{"compound": "(101)-oriented ordered Cu₂Se₂.₅S₀.₅ surface", "space_group": "Pmmn", "method": "r²SCAN", "work function φ [eV]": 5.46}
{"compound": "AlSiCN", "space_group": "P3m1", "method": "strained cells' levels (r²SCAN, without spin-orbit coupling)", "deformation potential E_def of the valence band [eV]": 5.3}